Within r²SCAN+rVV10, C4H10N2 (P21/c) is found to have a principal EFG component Vzz at the N site of -9.65 ×10²¹ V/m², a nitrogen electric field gradient (EFG) asymmetry parameter of 0.31, a magnitude of CQ(N) of 4.77 MHz and a highest nuclear quadrupole resonance frequency of nitrogen of 3.94 MHz.
Within r²SCAN, Cm(OH)₂Cl (#11) is found to have a principal EFG component Vzz at the Cl site of 2.74 ×10²¹ V/m², a chlorine electric field gradient (EFG) asymmetry parameter of 0.86, a magnitude of CQ(Cl) of 5.41 MHz and a highest nuclear quadrupole resonance frequency of chlorine of 3.02 MHz.
Within r²SCAN, GaMg₃Zn₈ (#160) is found to have a principal EFG component Vzz at the Ga site of -0.68 ×10²¹ V/m², a gallium electric field gradient (EFG) asymmetry parameter of 0.00, a magnitude of CQ(Ga) of 2.81 MHz and a highest nuclear quadrupole resonance frequency of gallium of 1.41 MHz.
Ta2W3Mo2 (C2/m) was studied in r²SCAN, where its principal EFG component Vzz at the Ta site equals -1.98 ×10²¹ V/m², its tantalum electric field gradient (EFG) asymmetry parameter equals 0.15, its magnitude of CQ(Ta) equals 152 MHz, its highest nuclear quadrupole resonance frequency of tantalum equals 32.4 MHz, its principal EFG component Vzz at the Mo site equals 1.47 ×10²¹ V/m² and its molybdenum electric field gradient (EFG) asymmetry parameter equals 0.08.
Ni3MnSe6 (R3) was studied in r²SCAN, where its principal EFG component Vzz at the Mn site equals 0.93 ×10²¹ V/m², its manganese electric field gradient (EFG) asymmetry parameter equals 0.38, its magnitude of CQ(Mn) equals 7.44 MHz and its highest nuclear quadrupole resonance frequency of manganese equals 2.17 MHz.
Ag₂GeSe₄Sn (#31) was studied in r²SCAN+rVV10, where its principal EFG component Vzz at the Ag site equals 3.83 ×10²¹ V/m², its silver electric field gradient (EFG) asymmetry parameter equals 0.98, its principal EFG component Vzz at the Sn site equals -9.77 ×10²¹ V/m², its tin electric field gradient (EFG) asymmetry parameter equals 0.12, its principal EFG component Vzz at the Ge site equals 2.66 ×10²¹ V/m² and its germanium electric field gradient (EFG) asymmetry parameter equals 0.81.
Within r²SCAN, InS₈Ta₄ (#194) is found to have a principal EFG component Vzz at the In site of -4.31 ×10²¹ V/m², an indium electric field gradient (EFG) asymmetry parameter of 0.00, a magnitude of CQ(In) of 80.5 MHz and a highest nuclear quadrupole resonance frequency of indium of 13.4 MHz.
Within r²SCAN+U, Cs₃MnO₄ (#44) is found to have a principal EFG component Vzz at the Mn site of 0.58 ×10²¹ V/m², a manganese electric field gradient (EFG) asymmetry parameter of 0.35, a magnitude of CQ(Mn) of 4.62 MHz and a highest nuclear quadrupole resonance frequency of manganese of 1.35 MHz.
Within r²SCAN+U, I₆K₂PuRb (#146) is found to have a principal EFG component Vzz at the Rb site of 0.78 ×10²¹ V/m², a rubidium electric field gradient (EFG) asymmetry parameter of 0.23, a magnitude of CQ(Rb) of 2.52 MHz and a highest nuclear quadrupole resonance frequency of rubidium of 1.27 MHz.
Within r²SCAN+rVV10, LiRbS₂Sn (#12) is found to have a principal EFG component Vzz at the Rb site of -5.29 ×10²¹ V/m², a rubidium electric field gradient (EFG) asymmetry parameter of 0.20, a magnitude of CQ(Rb) of 17.1 MHz, a highest nuclear quadrupole resonance frequency of rubidium of 8.60 MHz, a principal EFG component Vzz at the Li site of 0.049 ×10²¹ V/m² and a lithium electric field gradient (EFG) asymmetry parameter of 0.92.
Within r²SCAN, RaCrN3 (P21/m) is found to have a principal EFG component Vzz at the Ra site of 11.5 ×10²¹ V/m², a radium electric field gradient (EFG) asymmetry parameter of 0.84, a principal EFG component Vzz at the Cr site of 1.30 ×10²¹ V/m², a chromium electric field gradient (EFG) asymmetry parameter of 0.10, a magnitude of CQ(Cr) of 4.70 MHz and a highest nuclear quadrupole resonance frequency of chromium of 2.35 MHz.
Within r²SCAN, Ca₃Cu₃Ga (#12) is found to have a principal EFG component Vzz at the Ga site of 4.56 ×10²¹ V/m², a gallium electric field gradient (EFG) asymmetry parameter of 0.03, a magnitude of CQ(Ga) of 18.8 MHz and a highest nuclear quadrupole resonance frequency of gallium of 9.42 MHz.
Within r²SCAN, BiO₃Sr (#148) is found to have a principal EFG component Vzz at the Sr site of 7.84 ×10²¹ V/m², a strontium electric field gradient (EFG) asymmetry parameter of 0.00, a magnitude of CQ(Sr) of 57.8 MHz, a highest nuclear quadrupole resonance frequency of strontium of 9.64 MHz, a principal EFG component Vzz at the O site of 10.2 ×10²¹ V/m² and an oxygen electric field gradient (EFG) asymmetry parameter of 0.10.
Within r²SCAN+rVV10, Br₆IrK₂Tl (#148) is found to have a principal EFG component Vzz at the K site of 0.84 ×10²¹ V/m², a potassium electric field gradient (EFG) asymmetry parameter of 0.00, a magnitude of CQ(K) of 1.23 MHz, a highest nuclear quadrupole resonance frequency of potassium of 0.616 MHz, a principal EFG component Vzz at the Tl site of 4.58 ×10²¹ V/m² and a thallium electric field gradient (EFG) asymmetry parameter of 0.00.
TaNbC2 (R-3m) was studied in r²SCAN, where its principal EFG component Vzz at the Ta site equals 0.69 ×10²¹ V/m², its tantalum electric field gradient (EFG) asymmetry parameter equals 0.00, its magnitude of CQ(Ta) equals 52.7 MHz, its highest nuclear quadrupole resonance frequency of tantalum equals 11.3 MHz, its principal EFG component Vzz at the Nb site equals -0.24 ×10²¹ V/m² and its niobium electric field gradient (EFG) asymmetry parameter equals 0.00.
Within r²SCAN, Rh₂V (#62) is found to have a principal EFG component Vzz at the V site of 2.68 ×10²¹ V/m², a vanadium electric field gradient (EFG) asymmetry parameter of 0.09, a magnitude of CQ(V) of 3.36 MHz and a highest nuclear quadrupole resonance frequency of vanadium of 0.720 MHz.
La₃Na₄Te₈Y (#166) was studied in r²SCAN+rVV10, where its principal EFG component Vzz at the La site equals 1.59 ×10²¹ V/m², its lanthanum electric field gradient (EFG) asymmetry parameter equals 0.10, its magnitude of CQ(La) equals 7.93 MHz, its highest nuclear quadrupole resonance frequency of lanthanum equals 1.70 MHz and its principal EFG component Vzz at the Y site equals 0.00 ×10²¹ V/m².
Within r²SCAN, AcBiO₆Ra₂ (#148) is found to have a principal EFG component Vzz at the Ra site of 9.86 ×10²¹ V/m², a radium electric field gradient (EFG) asymmetry parameter of 0.00, a principal EFG component Vzz at the Bi site of 0.34 ×10²¹ V/m², a bismuth electric field gradient (EFG) asymmetry parameter of 0.00, a magnitude of CQ(Bi) of 3.44 MHz and a highest nuclear quadrupole resonance frequency of bismuth of 0.574 MHz.
Within r²SCAN, YInGa2 (P4/mmm) is found to have a principal EFG component Vzz at the Ga site of 7.39 ×10²¹ V/m², a gallium electric field gradient (EFG) asymmetry parameter of 0.23, a magnitude of CQ(Ga) of 30.5 MHz and a highest nuclear quadrupole resonance frequency of gallium of 15.4 MHz.
PdSb₂Y₆ (#189) was studied in r²SCAN+rVV10, where its principal EFG component Vzz at the Pd site equals 13.3 ×10²¹ V/m², its palladium electric field gradient (EFG) asymmetry parameter equals 0.00, its magnitude of CQ(Pd) equals 212 MHz, its highest nuclear quadrupole resonance frequency of palladium equals 63.5 MHz, its principal EFG component Vzz at the Sb site equals -3.22 ×10²¹ V/m² and its antimony electric field gradient (EFG) asymmetry parameter equals 0.00.
YNi4Al8 (I4/mmm) was studied in r²SCAN, where its principal EFG component Vzz at the Y site equals 1.73 ×10²¹ V/m², its yttrium electric field gradient (EFG) asymmetry parameter equals 0.00, its principal EFG component Vzz at the Ni site equals -3.03 ×10²¹ V/m², its nickel electric field gradient (EFG) asymmetry parameter equals 0.33, its magnitude of CQ(Ni) equals 11.9 MHz and its highest nuclear quadrupole resonance frequency of nickel equals 6.04 MHz.
NaOPaS₂ (#63) was studied in r²SCAN, where its principal EFG component Vzz at the O site equals 1.27 ×10²¹ V/m², its oxygen electric field gradient (EFG) asymmetry parameter equals 0.36, its magnitude of CQ(O) equals 0.788 MHz, its highest nuclear quadrupole resonance frequency of oxygen equals 0.231 MHz, its principal EFG component Vzz at the S site equals 1.60 ×10²¹ V/m² and its sulfur electric field gradient (EFG) asymmetry parameter equals 0.39.
Within r²SCAN, CoGeY (#129) is found to have a principal EFG component Vzz at the Ge site of 1.28 ×10²¹ V/m², a germanium electric field gradient (EFG) asymmetry parameter of 0.74, a magnitude of CQ(Ge) of 6.05 MHz and a highest nuclear quadrupole resonance frequency of germanium of 0.962 MHz.
CrNb₃O₂₄P₆ (#146) was studied in r²SCAN+U, where its principal EFG component Vzz at the Cr site equals 0.012 ×10²¹ V/m², its chromium electric field gradient (EFG) asymmetry parameter equals 0.00, its magnitude of CQ(Cr) equals 0.044 MHz and its highest nuclear quadrupole resonance frequency of chromium equals 0.022 MHz.